Calculated properties

HSE run on Al₂BeSiN₄ [Pmn2₁] finished: calculated energy band gap = 6.39 eV
GGA-PBEsol run on Li2NiGa [F-43m], compare: mixture finished: V_PBEsol = 12.19 Å³/atom, energy of formation ΔE_f (GGA-PBEsol) = -0.279 eV/atom
phonons alone in PBEsol, at 300 K run on Tb2PtAl4Ge2 [I4/mmm] finished: electron mean free path λ (300 K) = 7.7 nm
optB86b-vdW run on half-Heusler SnPtZr finished: magnetization M = 0.00 μB/atom
r2SCANh run on Sr₆CaSnB₆O₁₈ [R-3] finished: heat of formation = -2.98 eV/atom
Boltzmann equation in the hybrid HSE06 run on Rh₂BaSi₉ [C2/c] finished: fractional contribution of the wave-like channel to κ_ph at T = 300 K (BTE, HSE06 force constants) = 3.44 %, mean frequency-normalised phonon linewidth at 300 K from HSE06 Boltzmann transport = 0.78 %
r²SCAN run on Al₆Fe₅ [I4/mmm] finished: calculated energy band gap = 0.00 eV
r²SCAN run on ScPd4Al3 [R-3m], (01-18) surface finished: surface formation energy = 1.29 J m-2
r²SCAN run on TbLiSb₂ [P4/nmm] finished: shear modulus of elasticity = 34 GPa, E-modulus = 84 GPa
r²SCAN run on Sc3P2Te [P63/mmc] finished: theoretical density = 4.32 g/cm3, energy relative to competing phases = -9 meV atom⁻¹, atomisation energy per atom = 5.17 eV/atom, D(E_F) = 0.27 per eV per atom
r²SCAN run on Sc2N [R-3m] finished: bulk modulus = 106 GPa
Boltzmann equation in the hybrid HSE06 run on ilmenite-type ZnGeO₃ [R-3] finished: fractional contribution of the wave-like channel to κ_ph at T = 300 K (BTE, HSE06 force constants) = 4.26 %, ratio of the largest to the smallest principal lattice thermal conductivity at 300 K calculated with the HSE06 hybrid functional = 1.59, smallest principal value of the lattice thermal conductivity tensor at 300 K (HSE06) = 6.38 W/(m·K), HSE06 average phonon linewidth-to-frequency ratio at 300 K = 1.9 %, direction-averaged lattice thermal conductivity κ_lat at 300 K from the HSE06 phonon BTE = 8.91 W/(m·K)
HSE run on chalcopyrite BeSiP₂ finished: calculated energy band gap = 1.85 eV
r²SCAN run on CdPt3O6 [Cmmm] finished: κ_L along a at 300 K (BTE, r2SCAN) = 39.71 W/(m·K), κ_L along b at 300 K (r2SCAN, phonon BTE) = 33.21 W/(m·K), lattice thermal conductivity along the c axis at 300 K (BTE, r2SCAN) = 52.10 W/(m·K), thermal-conductivity-weighted median phonon mean free path at 300 K from r2SCAN BTE calculations = 170.5 nm, average lattice thermal conductivity κ_L at 300 K without isotope scattering (Boltzmann transport equation, r2SCAN) = 42.77 W/(m·K), four-phonon contribution to the total scattering rate of heat-carrying phonons at 300 K (BTE, r2SCAN) = 5.8 %
r2SCAN+rVV10 run on (103)-oriented Hg₂CuBSe₄ surface [I-4] finished: surface formation energy = 0.48 J m-2
r²SCAN run on In3Sb5O12 [I-43m] finished: shear modulus of elasticity = 36 GPa, E-modulus = 94 GPa